Simulation summary

Formula; Symmetry; Case; Functional; Remark; Result
zinc-blende Ge0.5Si0.5; -; Hf-on-Si substitution, ordered cell, neutral defect; HSE06 (partly with r2SCAN force constants) + T-matrix; "not checked against measurements; from a small supercell, whose images affect the defect strongly; the real, disordered material conducts heat much less well"; lowest resonant phonon-scattering frequency, sharp or broad, from the scattering phase shifts 1.7 THz
the reaction MoBr2* + H* → MoBr* + HBr* on Si-terminated Mo5Si3(110); -; -; rev-vdW-DF2; "this method missed its lab check; no saddle, and the path may rise further; the top lies below the separated reactants or products"; peak energy of the proposed reaction pathway with respect to the separately adsorbed reactants 2.47 eV
amorphous mixed oxide of indium, gallium and zinc in the atomic proportions 3:1:1; -; "18 O atoms (those within 4 Å of the defect) at an O vacancy holding two H (charge 0; as two H on metals; the missing O was bonded to 2 In and 1 Ga; nearest metals In at 1.8 Å, Ga at 2.0 Å, In at 2.9 Å, Zn at 3.1 Å and In at 3.3 Å)"; r2SCAN meta-GGA; "not checked against measurements; a learned potential made the glass; includes a lasting rearrangement of the glass"; average initial-state O 1s core-level binding energy shift relative to the same atoms in the defect-free structure 0.07 eV
near-interface trivalent silicon (two Si back bonds, one O back bond), Al2O3 on Si(001); -; 0.6 Å into the Si from interface 1, the upper (001) face of Si against Al2O3, total charge 0, reaction: Si-H → bare Si + H on a nearby anion; r2SCAN meta-GGA; "one path at one site in one model; the products have a lower arrangement; only H's modes are counted; the same calculation in HSE06 missed its lab check"; "zero-point energy contribution to the forward reaction barrier for hydrogen (¹H) -0.072 eV; forward-barrier shift from zero-point motion with deuterium -0.051 eV; zero-point energy correction to the reverse barrier for hydrogen -0.146 eV; zero-point energy correction to the reverse barrier for deuterium -0.104 eV; zero-point energy contribution to ΔE of reaction, with hydrogen 0.074 eV; ZPE correction to the reaction energy (D) 0.053 eV"
a-Si2N2O (1.7 NH2 nm⁻², 3.4 OH nm⁻², 3.4 NH nm⁻²); -; etch step (*N)(*O)2Si(NH2) + HF(g) + NH3(g) → (*O)2SiF(NH2) + *NH + NH3(g) (HF breaking the Si-N back bond, with NH3 as the proton's relay), cleavage of the 1.72 Å bond of the Si initially coordinated by O at 1.63 and 1.64 Å and N at 1.71 and 1.72 Å, cell area 1.18 nm²; rev-vdW-DF2//r2SCAN+rVV10; "r2SCAN+rVV10 missed its lab check on barriers; a higher saddle may lie on the way; a proton is already shared or passed in the adsorbed state; its edge-sharing tetrahedra may be unusually reactive; one patch of a glass that a learned potential made; one site of one small amorphous model; other bonds change too; the surface is metastable, as it has a lower form"; activation energy from the adsorbed state 1.34 eV
amorphous gallium-zinc oxide (5:1 Ga:Zn); -; "O atom (bonded to 2 Ga and 1 Zn; 2.97 Å from the defect) at an O vacancy with one H 2.8 Å away (charge -1; as H on metal; the missing O was bonded to 3 Ga; the metals nearest to the vacant site are Ga at 1.5 Å, Ga at 1.6 Å, Ga at 2.3 Å, Ga at 2.9 Å and Ga at 3.1 Å)"; LAK on r2SCAN geometries; "such values missed their lab check; a learned potential made the glass; metals trap two of the electrons"; ¹⁷O NMR quadrupolar coupling parameter C_Q 5.98 MHz
conversion of the ring species cyclo[CCCH2CH2CCHCH2CH2]* to cyclo[CCCH2CH2CCCH2CH2]* with release of H* onto Ir(100); -; -; rev-vdW-DF2; not checked against measurements; ΔE of reaction with adsorbates at infinite separation -0.57 eV
the product complex of the gas-phase ligand exchange WOF4 + Ga(CH3)3 → WO(CH3)F3 + Ga(CH3)2F; -; singlet; PBE0-D3(BJ)//ωB97X-D3(BJ) (ωB97X-V for some structures); not checked against measurements; relative enthalpy ΔH at 298 K (isolated reactants taken as zero) -83.8 kJ/mol
amorphous mixed oxide of indium, gallium and zinc in the atomic proportions 1:3:6; -; "Ga atom (bonded to 4 O; 3.50 Å from the defect) at an O vacancy (charge +2; the missing O was bonded to 1 In and 3 Zn; nearest metals Zn at 2.0 Å, Zn at 2.0 Å, In at 2.4 Å, Zn at 2.5 Å and Zn at 2.9 Å)"; HSE06 on r2SCAN geometries; "such values missed their lab check; a learned potential made the glass"; ⁷¹Ga C_Q -8.7 MHz
amorphous gallium-zinc oxide (1:5 Ga:Zn); -; Zn atom (bonded to 4 O at 1.94 to 2.05 Å) (the lower in coupling of 2 such), defect-free, melt-quenched sample 6; r2SCAN meta-GGA; "such values missed their lab check; a learned potential made the glass"; "⁶⁷Zn quadrupolar coupling constant C_Q -19.4 MHz; EFG asymmetry parameter η 0.79"
pristine Ge(001)(2×1); -; band of the Ge-Si stretch of SiH2 bonded to C and Ge (one mode per cell) at the reacting site after the step SiH3CH3(g) → SiH2CH3* + H* (at the two atoms of one dimer (bare Ge and bare Ge)), cell area 2.6 nm²; GGA-PBEsol; the product may have lower forms; average length of the bonds undergoing the stretching vibration 2.384 Å
Pd at the Σ13 (431)[-111] symmetric tilt grain boundary in fcc Cu; -; solute swapped for a Cu atom 1.3 Å from the plane of the boundary, one per 0.98 nm² of boundary area; r2SCAN meta-GGA; this method missed its lab check; E_seg relative to a substitutional site in bulk Cu (negative if bound) -0.10 eV
molybdenum monocarbide; P-6m2, hexagonal; vacancy-mediated migration of Si, at a C lattice site with a paired C vacancy, rich limits bounded by the pure elements or by spontaneously forming vacancies, no competing compounds included; r2SCAN meta-GGA; "this method missed its lab check; diffusion in real samples may be far faster"; "Q with thermal equilibrium vacancies (Mo-rich limit) 4.06 eV; Q with thermal equilibrium vacancies (C-rich limit) 4.49 eV"
fourth transition state in the aqueous cleavage of the Si-N bond of Si(NHSiH3)(NH2)2-NHSiH3 (a cluster model of silicon nitride) by HF2⁻ with NH4⁺; -; "3 further explicit waters, etchant at 1 mol/L, its parts already together, associative path; at this point: H transfer"; ωB97M-V/SMD//B3LYP-D4; -; "bond order (Wiberg) of the Si–N linkage to the departing fragment 0.53; net atomic charge of the silicon centre from intrinsic atomic orbitals 1.80 e; IAO charge on the leaving N -1.03 e"
hydroxylated α-cristobalite SiO2(101) (single silanols, 4.9 OH/nm²); -; "reaction O-AlCl2* + N2H4 → O-AlCl(NHNH2)* + HCl (co-reactant's ligand exchange; following O-H* + AlCl3 → O-AlCl2* + HCl; the grafted Al is bonded to one O and one OH of the surface), 1.63 nm² supercell"; r2SCAN+rVV10; the saddle covers only part of the step; "saddle-point distance R(H···Cl) of the bond formed in the reaction 1.66 Å; saddle-point distance R(Al···N) of the bond formed in the reaction 1.90 Å; saddle-point distance R(N···H) of the bond broken in the reaction 1.18 Å; saddle-point distance R(Al···Cl) of the bond broken in the reaction 3.39 Å"
amorphous indium-gallium oxide (1:1 In:Ga); -; "In atom (neighbours O at 2.12, 2.13, 2.15, 2.29, 2.29 and 2.31 Å; nearest metal Ga at 2.96 Å), defect-free, melt-quenched sample 8"; HSE06 ΔSCF on r2SCAN geometries; "not checked against measurements; a learned potential made the glass"; indium 3d core-level binding energy minus its mean value in the film without defects 0.11 eV
Si2Cl6 adsorbed on the Si-terminated Mo3Si(110) surface pre-covered by 5.2 I nm⁻²; -; surface cell area 1.35 nm²; optB88-vdW//rev-vdW-DF2; "the same calculation in rev-vdW-DF2 missed its lab check on clean surfaces; it binds differently on the clean surface"; E_ads − E_ads(clean surface), positive if weaker -0.08 eV
hydrogen-terminated 4H-SiC(0001) with one Si-H bond per top-layer Si atom; -; etch step (*C)3Si• + Cl2(g) → (*C)3SiCl + Cl(g) (the dangling bond taking Cl from Cl2), 0.98 nm² surface cell; HSE06-D3(BJ)//r2SCAN+rVV10 with a CCSD(T) cluster correction; "this method missed its lab check on barriers; its electronic state is in doubt; no saddle was found; on the hexagonally stacked one of this polytype's two terraces; semilocal DFT tends to lower or remove radicals' barriers"; overall energy barrier (largest increase from any state to a subsequent one, including desorption) 0.07 eV
amorphous mixed oxide of indium, gallium and zinc in the atomic proportions 1:1:2; -; "O atom (bonded to 1 Ga and 3 Zn; 3.26 Å from the defect) at an O vacancy (charge +2; the missing O was bonded to 4 Zn; nearest metals Zn at 2.2 Å, Zn at 2.5 Å, Zn at 2.6 Å, Ga at 3.3 Å and Ga at 3.6 Å)"; LAK on r2SCAN geometries; "such values missed their lab check; a learned potential made the glass"; ¹⁷O NMR quadrupolar coupling parameter C_Q 2.77 MHz
gaseous Ta(NtBu)(NH2)3; -; name: triamido(tert-butylimido)tantalum; binary-encounter-Bethe (BEB) theory on G0W0 levels//ωB97X-D3(BJ); not checked against measurements; "total electron impact ionisation cross-section at 10 eV 0.585 Å²; total electron impact ionisation cross-section at 12 eV 2.02 Å²; total electron impact ionisation cross-section at 15 eV 5.32 Å²; total electron impact ionisation cross-section at 20 eV 11.8 Å²; total electron impact ionisation cross-section at 30 eV 20.5 Å²; total electron impact ionisation cross-section at 50 eV 27.4 Å²"
fluorinated wurtzite ZnO(10-10), with 11.9 F per nm²; -; ligand transfer F* + SiHCl3 → Cl* + SiHFCl2, which hands Cl to a top Zn atom (originally bonded to 4 F and 1 O), 1.34 nm² cell; ωB97M-V//r2SCAN+rVV10; "not checked against measurements; the ligand ends on another atom; the surface is metastable, as it has a lower form"; ΔE (separated reactants → separated products) -1.07 eV
amorphous InGaZnO4 cooled from the melt at 270 K/ps; -; metal atom (of those within 4 Å) whose 1s level changes most at interstitial H (charge +1); LAK ΔSCF on r2SCAN geometries; "not checked against measurements; a learned potential made the glass; most sites include a lasting rearrangement of the glass"; 1σ scatter in ΔE_B(In 3d) over 9 sites where the atom is In 0.23 eV
boron nitride; F-43m, cubic; Si-on-B substitution complexed with a H interstitial defect, charge +1, spin 1/2, about C3v symmetry, nucleus: N with 4 B at 1.57 Å, 3.16 Å from the atom with the most spin, mean of 3 alike; r2SCAN on HSE06 geometries; this charge is never the stable one; "e²Qq/h (¹⁴N) 0.24 MHz; net unpaired spin inside the atomic Voronoi polyhedron 0.002 electrons"
anatase TiO2; I41/amd; Fe on Ti's site, net spin 4 μB at charge +2 and 3 μB at charge +1; r2SCAN meta-GGA; "the same atoms are lower as another defect; the spin is unsure; the host itself traps this carrier about as well; this method missed its lab check"; "(2+/+) charge transition level above the VBM 0.10 eV; (2+/+) charge transition level below the CBM 2.42 eV"
near-interface As vacancy at Al2O3 on cation-terminated In0.5Ga0.5As(001); -; 4.9 Å into the In0.5Ga0.5As from interface 1, the upper cation-terminated (001) face of In0.5Ga0.5As against Al2O3, at a site bonded to 2 Ga + 2 In, Fermi level at the VBM of In0.5Ga0.5As, against grey As; HISS; "one site in one model; includes a wider rearrangement of the stack; not converged with the cell's size; not checked against measurements"; E^f (q = 0) 3.35 eV
Ta5N6; P63/mcm; C trapped at a vacancy of N, C next to 5 Ta and 1 N; r2SCAN meta-GGA; "the real crystal is probably full of vacancies, unlike this ideal one; rough, from a coarse k-mesh"; relaxation volume ΔV_rel 1.1 Å3
sapphire (aluminium oxide); -; Na-on-Al substitution, overall spin moment 2 μB when the defect charge is 0, 1 μB when it is -1; HISS; this method missed its lab check; "(0/-) charge transition level above the VBM 1.62 eV; (0/-) charge transition level below the CBM 7.82 eV"
the reaction Co(Me-amd)2* → Co(CH3NC(CH3)NCH2)(Me-amd)* + H* on Co/Si-terminated CoSi(100) precovered with 2.6 N(CH3)2 per nm²; -; 1.56 nm² cell, Me-amd: N,N'-dimethylacetamidinate; RPBE//rev-vdW-DF2; the reactant is unbound in this method, so this means little; intrinsic activation energy of the surface step, from the adsorbed reactant 1.68 eV
aqueous [Ta(C2O4)2(OH)2(H2O)]⁻; -; "pentagonal bipyramidal, singlet, ligand bound by 4 carboxyl O; ligand, in any protonation state: oxalate"; ωB97M-V/SMD//B3LYP-D4 with 12 explicit outer waters; -; net IAO charge on the outer-sphere waters 0.00 e
a 6-atom Sn cluster on Ru(0001), with a full layer of H in fcc hollows; -; lowest heaped or upright form; r2SCAN+rVV10; -; "d_min(Sn-Sn) in the cluster 2.93 Å; minimum distance to surface H atoms 2.18 Å; Q_Bader of the cluster 1.81 e; μ_spin(cluster), Hirshfeld 0.0 μB; E_adh, frozen free-cluster reference (positive = bound) 6.45 eV"
ruthenium at the Σ9 (114)[1-10] symmetric tilt grain boundary in bcc tungsten; -; 1 solute atom per 0.85 nm²; r2SCAN meta-GGA; only its sign was checked against measurements; "Rice-Wang ΔW_sep per solute, most favorable free-surface site on either side of the fracture (< 0 embrittling) -0.22 eV; change in ideal work of separation per area, solute in its most stable free-surface site on either side -0.04 J/m^2"
hafnium dioxide; Pca21, orthorhombic; Ti-on-Hf substitution complexed with a Zr-on-Hf substitution, charge -1, spin 1/2, about C1 symmetry, nucleus: Zr with 7 O at 2.04 to 2.30 Å, part of the defect, 3.73 Å from the atom with the most spin; HSE06 hybrid DFT; "hardly checked against measurements for such a metal; the isotropic part is numerically unsure by about 3 MHz; the electron may be partly the host's own; the isotropic part lacks core polarization"; "smallest-magnitude principal value of the ⁹¹Zr hyperfine tensor 0.93 MHz; ⁹¹Zr principal hyperfine coupling constant of intermediate magnitude 1.41 MHz; A(⁹¹Zr) principal value (largest in magnitude) 1.60 MHz"